{"compound": "stishovite (SiO2)", "space_group": "P42/mnm", "system": "(110) surface, 6.0 Å film", "method": "DFT-LDA", "remark": "doubtful: it includes the strain energy of another functional's geometry", "surface energy [J m-2]": 1.32, "observed": "SiO2 (phase not stated): mean surface energy 0.287 J/m²"}